Computed values

Ga$_{3}$InPAs$_{3}$(11-20) surface in R3m, #160, 10.1 Å thick; AM05; CBM depth below vacuum: 3.95 eV
Ba$_{2}$Se$_{3}$(110) surface in I4$_{1}$md, #109, 6.4 Å thick; HISS+SOC; CBM depth below vacuum: 2.47 eV